{"formula": "β-Ge3N4", "sg": "P63/m", "case": "Si on N's site, site 6h at 0.33 0.3 0.25", "xc": "r2SCAN with HSE06 band edges", "unpaired-spin count for q = +2": 1, "unpaired-spin count for q = +1": 0.00, "unpaired-spin count for q = 0": 1, "unpaired-spin count for q = -1": 0.00}